{"compound": "AuAgZn₂", "space_group": "Fm-3m", "system": "(110)-oriented surface, 6.6 Å film", "method": "PBEsol", "mean NN distance [Å]": 2.689, "height difference between the highest and lowest nuclei in the film [Å]": 4.673, "shortest interatomic distance [Å]": 2.662}
{"compound": "MoAlB", "space_group": "C2/c", "system": "Ga substituting for Al, 1 in 10", "method": "PBEsol", "energy of substitution [eV]": 0.33}
{"compound": "Mg2ZnO3", "space_group": "Immm", "system": "(010) surface, 8.6 Å film", "method": "rigid-ion Morse (force field)", "surface energy [J/m²]": 1.07}
{"compound": "CaPbTi₂O₅S", "space_group": "Amm2", "method": "PBE+U", "remark": "doubtful: the cell and its end members may not have kept one structure", "Pb₂Ti₂O₅S–Ca₂Ti₂O₅S mixing energy (Amm2 endmembers as reference) [meV atom⁻¹]": 16.26}
{"compound": "Ta2O5", "space_group": "Cmmm", "system": "(010) surface, 12.9 Å film", "method": "LDA", "electron affinity [eV]": 5.01, "measured": "Ta2O5 (phase not stated): electron affinity = 3.3 eV"}
{"compound": "CoNi₂Al₃", "space_group": "P4/mmm", "system": "(110)-oriented surface, 4.0 Å film", "method": "PBEsol", "surface energy [J/m²]": 2.10}
{"compound": "GaP", "system": "(11-20) thin film, about 8 Å thick, with As for the outermost P", "method": "PBE", "mean NN distance [Å]": 2.382, "vertical distance between the top and bottom atoms [Å]": 6.508, "substituent–host nearest-neighbor distance in the film [Å]": 2.423}
{"compound": "TaWMoP₃", "space_group": "Amm2", "system": "C_P (next to 4 Mo and 2 W), 6.67% C", "method": "r2SCAN+rVV10", "electronic density of states near the Fermi level (within about 0.4 eV) [states/eV per atom]": 0.390}
{"compound": "Al₃PAs₂", "space_group": "Imm2", "method": "PBE", "E_form [eV atom⁻¹]": -0.53}
{"compound": "C15 MgZn₂", "space_group": "Fd-3m", "method": "PBE", "a [Å]": 7.375}
{"compound": "Y₂TaNbO₈", "space_group": "P-1", "method": "HSE06@PBE", "calculated E_gap [eV]": 4.27}
{"compound": "BaSrZrTiO6", "space_group": "F-43m", "method": "PBEsol", "electron effective mass m* [m_0]": 0.58}
{"compound": "Ti₂GaSi", "space_group": "Pmc2₁", "method": "PBE", "calculated E_gap [eV]": 0.00}
{"compound": "Li₅ScN₂Te", "space_group": "P4/mmm", "method": "LDA", "a [Å]": 4.081, "unit-cell parameter c [Å]": 7.961}
{"compound": "Sb₂SSeI₂", "space_group": "Pmn2₁", "system": "Hᵢ×, 24-atom cell", "method": "LDA", "remark": "doubtful: the moment doesn't fit the electron count, so bands are partly filled on this k-mesh", "total magnetic moment per cell [μB]": 0.875, "maximum local spin moment [μB]": 0.556}
{"compound": "Bi2Sb2Se3Te3", "space_group": "Cm", "system": "neutral Sb vacancy (site 2 of 2), 30-atom cell, from the pure elements", "method": "r2SCAN+rVV10", "remark": "doubtful: it includes the strain energy of another functional's geometry", "formation energy [eV]": 2.29}